DFT results

low-density a-InGaZnO4 model with ρ = 5.53 g·cm⁻³, O atom (bonded to 1 In and 2 Ga; 3.06 Å from the defect) at an O vacancy (charge +2; the missing O was bonded to 1 Ga and 2 Zn; nearest metals Zn at 2.3 Å, Ga at 2.3 Å, Ga at 3.0 Å, Zn at 3.2 Å and Ga at 3.8 Å)
functional: LAK on r²SCAN geometries
remark: such values missed their lab check; a learned potential made the glass; includes a lasting rearrangement of the glass
¹⁷O quadrupole coupling constant (C_Q): 4.93 MHz